{"formula": "interstitial O₂ in amorphous In-Zn-O (In:Zn = 1:3)", "case": "at a site beside a void where it rests at charge -1 as a superoxide ion, with O bonded to Zn at 2.15 Å, Zn at 2.31 Å, and O bonded to Zn at 2.06 Å, Zn at 2.21 Å, Fermi level at the conduction band minimum, against O2 gas", "xc": "DD-PBE0", "remark": "a learned potential made the glass; not checked against measurements, and a related check on crystals missed; without dispersion; one site in one model", "formation energy (charge -1) [eV]": 0.30, "formation energy (charge -2) [eV]": -0.31}
{"formula": "amorphous Si₃N₄ surface with 4.3 NH₂ nm⁻² and 4.3 NH nm⁻²", "case": "reaction Ru(tmm)(CO)3 → Ru(tmm)(CO)2* + CO (Ru(tmm)(CO)3 = tricarbonyl(trimethylenemethane)ruthenium) at a full inhibitor layer of acetic acid (bound by AcOH + NH2* → C2H3O2* + NH3; 4.3 per nm²), less one molecule per cell,, 1.16 nm² supercell", "xc": "r2SCAN+rVV10", "remark": "one patch of a glass that a learned potential made; the slab has a lower form", "Bader charge of the reacting N atom at the transition state [e]": -1.93, "Bader charge of the reacting Ru atom at the transition state [e]": 0.86, "Bader charge of the reacting C atom at the transition state [e]": 1.11}
{"formula": "aqueous conversion of C2H8O7P2 (singlet, closed by a hydrogen bond from an acidic OH to another of its oxygens, protonated at alcohol O and phosphoryl O ×4) to C2H8O7P2 (singlet, protonated at alcohol O and phosphoryl O ×4)", "case": "ligand, in any protonation state: 1-hydroxyethane-1,1-diphosphonate", "xc": "PBE0-D3(BJ)/SMD//B3LYP-D4 with no outer waters", "remark": "not checked against measurements", "standard Gibbs energy change at 25 °C [kJ/mol]": 8.3}
{"formula": "sublimation 1/2 Al2(C3H7S)6(s) → AlC9H21S3(g) (C3H7S has SMILES CC(C)[S-])", "case": "molecular crystal, space group P-1, 1 formula unit per primitive cell, an ordered model of a disordered crystal", "xc": "PBE0-D4//rev-vdW-DF2", "remark": "the same calculation in rev-vdW-DF2 missed its lab check on differences between like compounds", "static sublimation energy (no vibrations) [kJ/mol]": 171.3, "sublimation enthalpy at 298 K (estimated as the static energy minus 2RT) [kJ/mol]": 166.3}
{"formula": "Ru", "sg": "P6₃/mmc", "case": "Mo solute atom at the (0001) surface, unreconstructed vicinal (01-19) surface, close-packed A-type step (square microfacet), alternating A and B steps, average terrace width 10.5 Å, one Mo per 8.1 Å of step length, relative to Mo substituting for a surface-layer Ru atom at the terrace center", "xc": "r2SCAN+rVV10 on rescaled PBEsol geometries", "remark": "not checked against measurements", "site energy (in place of a step-edge Ru atom) [eV]": 0.06, "site energy (in place of a top-layer Ru atom at the step's foot) [eV]": -0.18, "site energy (attached to the step as an adatom, with the extra Ru atom at the bulk's energy) [eV]": 0.22, "site energy (as an adatom on the terrace, with the extra Ru atom at the bulk's energy) [eV]": 1.45}
{"formula": "CH₃* + SiH₂* formation from SiH₂CH₃* on the (210) plane of TiSi with a terminating Si layer (unit cell edges b < c < a)", "xc": "r2SCAN+rVV10//rev-vdW-DF2", "remark": "the same calculation in rev-vdW-DF2 missed its lab check", "activation barrier from the adsorbed reactant [eV]": 1.44}
{"formula": "α-cristobalite SiO₂(101) with 4.9 Q³ silanols/nm²", "case": "C atom (in C2H5F4W; bonded to 3 H and C) of the adsorbed product of the step O-WF5* + BEt3 → O-WEtF4* + BEt2F (earlier: WF6 binds at O-H and loses F as HF), θ = 0.61 nm⁻²", "xc": "r2SCAN on r2SCAN+rVV10 geometries", "remark": "the product may have lower forms", "Bader charge of C (ground state) [e]": -0.03, "Bader charge of C (with the core hole, counting its charge) [e]": -1.11, "adsorbate's gain of Bader electrons with the core hole (which overstates the charge transfer)": 0.08}
{"formula": "F interstitial defect in a low-density amorphous InGaZnO₄ network (4.75 g cm⁻³)", "case": "fluoride site at q = -1, F–Zn bond lengths 1.96, 2.15 and 2.27 Å, EF at the CBM, referenced to ½F₂", "xc": "HISS", "remark": "a learned potential made the glass; not checked against measurements; one site in one model", "formation energy (charge -1) [eV]": -4.09}
{"formula": "Na + Sc system (two neutral atoms in free space)", "case": "for the lowest-energy unrestricted determinant found", "xc": "scalar-relativistic r2SCAN", "expectation value of S² (0.4 Å apart)": 0.00, "expectation value of S² (0.45 Å apart)": 2.01, "expectation value of S² (0.5 Å apart)": 2.00, "expectation value of S² (0.6 Å apart)": 2.00, "expectation value of S² (0.7 Å apart)": 2.04, "expectation value of S² (0.8 Å apart)": 2.09}
{"formula": "hexagonal TaB₂", "xc": "RPBE//rev-vdW-DF2", "remark": "not checked against measurements", "harmonic free energy of formation at 200 °C [eV/atom]": -0.638, "harmonic free energy of formation at 300 °C [eV/atom]": -0.637, "harmonic free energy of formation at 400 °C [eV/atom]": -0.637}
{"formula": "gaseous Ge2H6", "case": "name: digermane", "xc": "r2SCAN-D4//ωB97X-D3(BJ)", "remark": "not checked against measurements; the ion is at best metastable", "adiabatic electron affinity [eV]": -0.09, "anion vertical detachment energy [eV]": 1.24}
{"formula": "4H-SiC", "sg": "P63mc", "case": "Ni on Si's site, 4H polytype, charge +1, spin 1/2, on the hexagonal site of Si, about Cs symmetry, nucleus: C with 4 Si at 1.88 to 1.89 Å, 4.74 Å from the atom with the most spin, mean of 2 alike", "xc": "HSE06", "principal ¹³C hyperfine value (smallest in size) [MHz]": 5.54, "principal ¹³C hyperfine value (middle in size) [MHz]": 5.60, "principal ¹³C hyperfine value (largest in size) [MHz]": 11.0, "core-polarization part of the isotropic ¹³C hyperfine coupling [MHz]": -1.58}
{"formula": "step in which adsorbed Rh(CH₂CHCH₂)₂ and adsorbed O react to give adsorbed Rh(CH₂CHCH₂) and adsorbed CH₂CH(CH₂)O on Rh(211)", "xc": "rev-vdW-DF2", "remark": "this method puts whole depositions too far uphill", "reaction energy (each species adsorbed separately) [eV]": 0.84}
{"formula": "BPSG dielectric containing three boron and two phosphorus atoms per 14 silicon atoms (represented by Si₂₈B₆P₄O₇₅)", "case": "reaction Si-O + HF → Si-F + H-O of one molecule with one Si-O bond, transition state for one 1.63 Å Si–O bond chosen for a low TS energy, attacked Si bonded to 4 O, leaving O bonded to 2 Si with a bond angle of 126°", "xc": "r2SCAN+rVV10", "remark": "the glass is a bond-switching model; the highest of 2 saddles", "Bader charge of the attacked Si [e]": 3.27, "Bader charge of the leaving O [e]": -1.56, "Bader charge of the molecule's F [e]": -0.80, "Bader charge of the transferred H [e]": 0.70}
{"formula": "oxygen vacancy (V_O) in amorphous indium zinc oxide with In:Zn = 1:1", "case": "sample #1, 162 atoms", "xc": "HSE06", "remark": "a learned potential made the glass; not checked against measurements; the RPA puts such levels lower in energy; corrected for the glass's own relaxation", "transition level below conduction band (+2/0, between each charge's most stable site) [eV]": -0.33}
{"formula": "bare C54 TiSi₂(001) surface", "case": "reaction Mo(NtBu)2(NMe2)2 → Mo(NtBu)2(NMe2)* + NMe2* (Mo(NtBu)2(NMe2)2 = bis(tert-butylimido)bis(dimethylamido)molybdenum), 1.57 nm² supercell", "xc": "RPBE//r2SCAN+rVV10", "remark": "not checked against measurements; other bonds change too; the slab has a lower form", "reaction energy (from the separated reactants to the adsorbed products, with the surface annealed) [eV]": -1.43}
{"formula": "Al substituting for Hf in a stack of amorphous HfO₂ sandwiched between TaN(001) electrodes", "case": "in the a-HfO₂ dielectric, 8.9 Å from the terminating plane of the electrode at interface 2, first shell of 6 O, density per area 8.0×10¹³ cm⁻²", "xc": "r²SCAN", "remark": "one site in one model; the defect moves or rebonds away from this site", "number of Bader electrons that the electrode gains from the defect": -0.06, "Bader charge of the Al atom [e]": 2.58, "length of the Al atom's shortest bond, to O [Å]": 1.82}
{"formula": "5-layer stack of BN in Ab Bc Cb Bc Ca stacking", "case": "stacking listed bottom to top, anions in uppercase", "xc": "optB86b-vdW", "remark": "not checked against measurements", "mean electrostatic potential at layer 2's atoms minus layer 1's (from the bottom) [mV]": 161.1, "mean electrostatic potential at layer 3's atoms minus layer 2's (from the bottom) [mV]": 5.9, "mean electrostatic potential at layer 4's atoms minus layer 3's (from the bottom) [mV]": 1.2, "mean electrostatic potential at layer 5's atoms minus layer 4's (from the bottom) [mV]": 114.4}
{"formula": "shorted capacitor of wurtzite Al0.67Sc0.33N (0001) on Ti-ended TiN(111) and under Ru(0001)", "case": "8 cation planes thick, ordered alloy with zigzag chains of the rarer cation, rock-salt TiN and hcp Ru strained to fit the film, abrupt single-domain model", "xc": "LDA on r2SCAN+rVV10 geometries", "remark": "not checked against measurements; the bottom electrode is strained by up to 5.6%; such voltages were far off in lab checks, mostly with the wrong sign", "built-in voltage (top electron barrier minus bottom, at zero displacement field) [V]": 0.35}
{"formula": "CH₃CH(CH₃)NCH₂ on the Al/Co-terminated (110) surface of CoAl", "xc": "detailed balance with unit sticking on rev-vdW-DF2", "remark": "this method missed its lab check on binding energies", "log10 of the desorption rate constant in s⁻¹ (200 °C)": -3.8, "log10 of the desorption rate constant in s⁻¹ (300 °C)": 0.1, "log10 of the desorption rate constant in s⁻¹ (400 °C)": 2.8}
{"formula": "SiO₂ on the (0001) and (000-1) surfaces of 4H-SiC", "case": "C atom (bonded to 4 Si at 1.85 to 1.90 Å; 3.2 Å from the defect's centre; 1.4 Å into the 4H-SiC from the interface at the Si face (0001) of 4H-SiC) at Si on C's site (charge 0; 1.1 Å into the 4H-SiC from the interface at the Si face (0001) of 4H-SiC) in a stack", "xc": "PBEsol ΔSCF on HSE06 geometries", "remark": "atoms' shifts narrowly missed their lab check; one small model of the interface", "core-level C 1s binding-energy shift (relative to the mean line inside the 4H-SiC without the defect) [eV]": -0.08, "initial-state part of the C 1s shift (relative to the mean line inside the 4H-SiC without the defect) [eV]": -0.19, "final-state (screening) part of the C 1s shift (relative to the mean line inside the 4H-SiC without the defect) [eV]": 0.11}
{"formula": "step in which adsorbed CH₂CN and adsorbed O react to give adsorbed CHCN and adsorbed OH on Ni(111)", "xc": "RPBE//rev-vdW-DF2", "remark": "not checked against measurements", "reaction energy (each species adsorbed separately) [eV]": 0.41}
{"formula": "gaseous SiCl3N(C(CH3)(NCH(CH3)2))(CH(CH3)2)", "case": "partial pressure 10 Pa in 100 Pa of N₂", "xc": "unimolecular rate theory on PBE0-D3(BJ)", "remark": "the same calculation in ωB97M-V missed its lab check on main-group rates; faster routes may be missing", "log10 of the total one-step unimolecular decomposition rate in s⁻¹ (100 °C)": -17.1, "log10 of the total one-step unimolecular decomposition rate in s⁻¹ (200 °C)": -10.7, "log10 of the total one-step unimolecular decomposition rate in s⁻¹ (300 °C)": -6.4, "log10 of the total one-step unimolecular decomposition rate in s⁻¹ (400 °C)": -3.2, "temperature at which the total one-step unimolecular decomposition rate reaches 0.01 s⁻¹ [°C]": 440}
{"formula": "Si", "sg": "Fd-3m", "case": "Sn on Si's site at the Frank partial of interstitial type, Burgers vector 1/3⟨111⟩, line along ⟨110⟩, fault plane (111), core structure: 5/7 ring, with every atom fourfold, one defect per 15.4 Å of line", "xc": "HSE06 on r2SCAN geometries", "remark": "the same calculation in r2SCAN missed its lab check", "binding energy to the dislocation (positive if they attract, Fermi level 0.19 eV above the valence band) [eV]": 0.69, "binding energy to the dislocation (positive if they attract, Fermi level 0.8 eV above the valence band) [eV]": 0.69}
{"formula": "Zn-site-doped ZnO (P63mc, [La]/([La]+[Zn]) = 6.25%, N_La = 2.6×10²¹ cm⁻³)", "case": "periodic dopants in the neutral charge state, lattice vectors of the r2SCAN-relaxed undoped host, spin-orbit effects omitted", "xc": "HSE06 on r2SCAN geometries", "remark": "this method missed its lab check", "optical effective mass of the electrons [m_e]": 0.532, "unscreened plasma energy [eV]": 2.62}
{"formula": "Mn-substituted Σ5 (310)[001] STGB (Al site) of CsCl-type NiAl", "case": "1.29 solutes per nm² of boundary", "xc": "GGA-PBEsol", "magnetic moment of the Mn solute [μB]": 3.55}
{"formula": "gaseous ZrCl2(NEtMe)", "case": "name: dichloro(ethylmethylamido)zirconium", "xc": "ωB97M-V without VV10//ωB97X-D3(BJ)", "dipole moment [D]": 3.89}
{"formula": "amorphous indium gallium oxide (1:2 In:Ga) with one O replaced by Cl", "case": "at an O site with original Ga–O bond lengths of 1.86, 1.87 and 2.06 Å", "xc": "HISS", "remark": "a learned potential made the glass; not checked against measurements; one site in one model; includes a lasting rearrangement of the glass", "transition level below conduction band (+1/-1) [eV]": -0.62}
{"formula": "bare monoclinic HfO2(-111)", "case": "surface Hf atom (bonded to 6 O, and to C of the adsorbate; 1.4 Å below the adsorbate-free surface's top heavy atom) beside intact adsorbed Ru(EtCp)2, coverage 0.76 per nm²", "xc": "PBEsol ΔSCF on r2SCAN+rVV10 geometries", "remark": "its lab check passed, but had no case like this; its calibration, in a metal, may not carry over; less sure for a transition metal in a compound", "core-level Hf 4f7/2 binding energy (from the vacuum level of the adsorbate-free surface, calibrated to one measured line) [eV]": 21.28}
{"formula": "K + Lu system (two neutral atoms in free space)", "case": "for the lowest-energy unrestricted determinant found", "xc": "scalar-relativistic r2SCAN", "expectation value of S² (0.3 Å apart)": 2.01, "expectation value of S² (0.35 Å apart)": 2.01, "expectation value of S² (0.4 Å apart)": 2.01, "expectation value of S² (0.45 Å apart)": 0.00, "expectation value of S² (0.5 Å apart)": 0.00, "expectation value of S² (0.6 Å apart)": 0.00}
{"formula": "Ta on W's site in amorphous WSi2", "case": "mean over sites", "xc": "r²SCAN", "remark": "not checked against measurements; a learned potential made the glass; sites were chosen for an easy hop of the host's atom", "binding energy to a neighbouring W vacancy (positive if they attract) [eV]": -0.11, "barrier to hop into a neighbouring W vacancy [eV]": 1.84, "activation energy of the vacancy hop relative to W's own (barrier difference less binding) [eV]": -0.40}
{"formula": "Au", "sg": "Fm-3m", "case": "freestanding 0.24-nm-thick (111)-oriented thin film, 1 monolayer, 300 K, transport along [10-1]", "xc": "PBEsol + non-self-consistent spin-orbit coupling on rescaled r2SCAN geometries", "remark": "not checked against measurements", "ballistic conductance per width [G₀/nm]": 3.20, "ballistic conductance per cross-sectional area [×10¹⁵ S/m²]": 1.05, "ratio to the bulk's ballistic conductance per area": 1.15, "ratio to the bulk's conductivity (at the same constant relaxation time)": 1.31}